DFT results

r2SCAN shifted to the HSE06 gap run on La3TcO6(BO3) (P63) finished: calculated energy difference ΔE (absorption onset minus band gap) = 0.07 eV, optical absorption edge at 10 μm⁻¹ (direct transitions only) = 4.30 eV, direct absorption coefficient at 589 nm = 0.00 per μm, ideal solar cell efficiency η (thickness L = 0.5 μm, direct absorption) = 7.1 %
r2SCAN run on SrCuZn3 (Cmcm) finished: imaginary part of the dielectric constant due to interband transitions at 3 eV = 4.5, imaginary part of the dielectric constant due to interband transitions at 5 eV = 3.6
r2SCAN+rVV10 run on orthorhombic Sb₂TeY₃ (Immm) finished: single-crystal elastic constant C11 = 118 GPa, single-crystal elastic constant C12 = 17.6 GPa, single-crystal elastic constant C13 = 63.2 GPa, single-crystal elastic constant C22 = 169 GPa, single-crystal elastic constant C23 = 17.5 GPa, single-crystal elastic constant C33 = 117 GPa
r2SCAN run on orthorhombic GeRuV₂ (Ama2) finished: ρλ figure of merit along the worst transport axis = 16.4 ×10⁻¹⁶ Ω m²
r2SCAN run on orthorhombic AuGa₂Mg₅ (Pbam) finished: main component Vzz of the EFG tensor at Ga = 5.43 ×10²¹ V/m², EFG asymmetry parameter η at the Ga site = 0.44, Ga NQCC (absolute value) = 22.4 MHz, highest NQR transition frequency for Ga = 11.6 MHz
r2SCAN+rVV10 run on monoclinic AsAuTe₂Y₄ (P2/m) finished: average net Bader charge per Y atom = 1.74 e, average net Bader charge per Au atom = -2.12 e, average net Bader charge per As atom = -1.96 e, average net Bader charge per Te atom = -1.45 e
r2SCAN+rVV10 run on Cs6TlAs3 (P21/m) finished: average net Bader charge per Cs atom = 0.67 e, average net Bader charge per Tl atom = 0.09 e, average net Bader charge per As atom = -1.37 e
r2SCAN+rVV10 run on orthorhombic C₁₂H₁₂CdO₆ (C222₁) finished: main component Vzz of the EFG tensor at Cd = 6.64 ×10²¹ V/m², EFG asymmetry parameter η at the Cd site = 0.36